First-principles data

HSE06 ΔSCF on r2SCAN geometries gives the nearest metal to an H on metal at interstitial H (charge -1) in a-InGaZnO4 at a low density of 4.75 g/cm³ (remark: not checked against measurements; a learned potential made the glass; some sites aren't minima in HSE06; some sites include a lasting rearrangement of the glass; most sites probably have a lower form) a Ga 2p ΔBE spread (1σ over the 15 selected sites that are Ga) of 0.21 eV and an In 3d ΔBE spread (1σ over the 10 selected sites that are In) of 0.37 eV.